Simulation summary

monoclinic CaLaAgSe3 (P21/m) by PBEsol → lowest q = 0 optical phonon frequency ν_opt (minus sign if imaginary) 38.83 cm-1
LaScNi2Ga2 (P-3m1) by PBEsol → lowest q = 0 optical phonon frequency ν_opt (minus sign if imaginary) 76.56 cm-1
rhombohedral MgCdZn2Te4 (R3m) by PBEsol → lowest q = 0 optical phonon frequency ν_opt (minus sign if imaginary) 26.38 cm-1
hexagonal Ni6In2SnSb (P-6m2) by PBEsol → lowest q = 0 optical phonon frequency ν_opt (minus sign if imaginary) 66.23 cm-1
cubic RhIn2 (Fm-3m) by PBEsol → lowest q = 0 optical phonon frequency ν_opt (minus sign if imaginary) 144.7 cm-1
Mg3ZnIn (C2/m) by PBEsol → lowest q = 0 optical phonon frequency ν_opt (minus sign if imaginary) 55.01 cm-1
orthorhombic SrPtO3 (Cmcm) by MACE-MPA-0 (machine-learned potential) → lowest q = 0 optical phonon frequency ν_opt (minus sign if imaginary) 80.69 cm-1
tetragonal MgHg2Zn2Se5 (I-4m2) by PBEsol → lowest q = 0 optical phonon frequency ν_opt (minus sign if imaginary) 21.94 cm-1
tetragonal Cu5Al4 (I4/mmm) by PBEsol → lowest q = 0 optical phonon frequency ν_opt (minus sign if imaginary) 125.5 cm-1
hexagonal Cu11Al (P-62m) by PBEsol → lowest q = 0 optical phonon frequency ν_opt (minus sign if imaginary) 83.67 cm-1
ZrTaSi (I4/mmm) by PBEsol → lowest q = 0 optical phonon frequency ν_opt (minus sign if imaginary) 137.5 cm-1
SrSn2Te3 (P-3m1) by PET-OMat-S (machine-learned potential) → lowest q = 0 optical phonon frequency ν_opt (minus sign if imaginary) 33.46 cm-1
tetragonal SrMgAg5 (I-4m2) by MACE-MPA-0 (machine-learned potential) → lowest q = 0 optical phonon frequency ν_opt (minus sign if imaginary) 57.19 cm-1
La3P2S (P-3m1) by PBEsol → lowest q = 0 optical phonon frequency ν_opt (minus sign if imaginary) 85.26 cm-1
tetragonal MoSn5 (I4/mcm) by PBEsol → lowest q = 0 optical phonon frequency ν_opt (minus sign if imaginary) 55.38 cm-1
tetragonal MgZr4Cu (P4/mmm) by MACE-MPA-0 (machine-learned potential) → lowest q = 0 optical phonon frequency ν_opt (minus sign if imaginary) 67.40 cm-1
trigonal RhCo (P-3m1) by PET-OMat-S (machine-learned potential) → lowest q = 0 optical phonon frequency ν_opt (minus sign if imaginary) 74.80 cm-1
FePt3Ni3 (R3m) by PET-OMat-S (machine-learned potential) → lowest q = 0 optical phonon frequency ν_opt (minus sign if imaginary) 40.11 cm-1
tetragonal ScCr2Ga4 (I4/mmm) by MACE-MPA-0 (machine-learned potential) → lowest q = 0 optical phonon frequency ν_opt (minus sign if imaginary) 92.26 cm-1
triclinic KGeTe3 (P-1) by PET-OMat-S (machine-learned potential) → lowest q = 0 optical phonon frequency ν_opt (minus sign if imaginary) 25.18 cm-1
monoclinic LaScNiS3 (P21/m) by PBEsol → lowest q = 0 optical phonon frequency ν_opt (minus sign if imaginary) 71.42 cm-1
orthorhombic MgY3Ir3Zn2 (Amm2) by PET-MAD-S 1.6 (machine-learned potential) → lowest q = 0 optical phonon frequency ν_opt (minus sign if imaginary) 80.99 cm-1
monoclinic YScN2 (C2/m) by PBEsol → lowest q = 0 optical phonon frequency ν_opt (minus sign if imaginary) 111.6 cm-1
tetragonal Pt2PdCu3 (P4/mmm) by EAM (force field) → lowest q = 0 optical phonon frequency ν_opt (minus sign if imaginary) 61.19 cm-1
AgCu3Al3 (R3m) by EAM (force field) → lowest q = 0 optical phonon frequency ν_opt (minus sign if imaginary) 43.90 cm-1
cubic ScAgCuIn (F-43m) by PET-MAD-S 1.6 (machine-learned potential) → lowest q = 0 optical phonon frequency ν_opt (minus sign if imaginary) 100.7 cm-1
cubic La2NiGa6 (Fm-3m) by SevenNet-0 (machine-learned potential) → lowest q = 0 optical phonon frequency ν_opt (minus sign if imaginary) 53.93 cm-1
tetragonal RuGeSi (P4/nmm) by BLYP → lowest q = 0 optical phonon frequency ν_opt (minus sign if imaginary) 84.34 cm-1
orthorhombic ScAsSe (Pnma) by PET-OMAD-S (machine-learned potential) → lowest q = 0 optical phonon frequency ν_opt (minus sign if imaginary) 89.35 cm-1
hexagonal TiZnGa (P63/mmc) by PET-MAD-S 1.6 (machine-learned potential) → lowest q = 0 optical phonon frequency ν_opt (minus sign if imaginary) -55.42 cm-1
orthorhombic Pd5NiGeSi2 (Amm2) by PBEsol → lowest q = 0 optical phonon frequency ν_opt (minus sign if imaginary) 58.24 cm-1
CoPt2Cu4 (Immm) by EAM (force field) → lowest q = 0 optical phonon frequency ν_opt (minus sign if imaginary) 40.68 cm-1